* ZnO (P63mc) with V on 1.39% of the Zn sites (5.9×10²⁰ cm⁻³), periodic array of neutral dopants, at the undoped r2SCAN lattice, no spin-orbit coupling: TASK on r2SCAN geometries (remark: the same calculation in HSE06 missed its lab check) rise of the absorption edge (undoped host with as many electrons in rigid bands) 0.882 eV, optical effective mass (undoped host with as many electrons in rigid bands) 0.398 m_e, unscreened plasma energy (undoped host with as many electrons in rigid bands) 1.43 eV
* InGaZnO4 (R3m) with I on 1.56% of the O sites (7.7×10²⁰ cm⁻³), crystal with Ga and Zn in separate layers, periodic array of neutral dopants, site beside 1 Ga and 3 Zn, at the undoped r2SCAN lattice, no spin-orbit coupling: LAK on r2SCAN geometries (remark: the same calculation in HSE06 missed its lab check) rise of the absorption edge (undoped host with as many electrons in rigid bands) 0.979 eV, optical effective mass (undoped host with as many electrons in rigid bands) 0.394 m_e, unscreened plasma energy (undoped host with as many electrons in rigid bands) 1.64 eV
* wz-CdSe (P6_3mc) with 2.78% Al substitution on the Cd sublattice, 4.9×10²⁰ cm⁻³, non-SOC calculation, ordered array of charge-neutral dopants, undoped r2SCAN+rVV10 cell parameters: HSE06 on r2SCAN geometries (remark: this method missed its lab check) rise of the absorption edge (undoped host with as many electrons in rigid bands) 1.262 eV, optical effective mass (undoped host with as many electrons in rigid bands) 0.315 m_e, unscreened plasma energy (undoped host with as many electrons in rigid bands) 1.46 eV
* Ge (Fd-3m) doped with 1.56 at.% substitutional Be (6.8×10²⁰ cm⁻³), periodic dopants in the neutral charge state, undoped r2SCAN lattice vectors, spin-orbit effects omitted, bottom of the conduction band taken at L: TASK on r2SCAN geometries (remark: the same calculation in HSE06 missed its lab check) rise of the absorption edge (undoped host with as many holes in jellium) 0.967 eV, optical effective mass (undoped host with as many holes in jellium) 0.299 m_e, unscreened plasma energy (undoped host with as many holes in jellium) 2.51 eV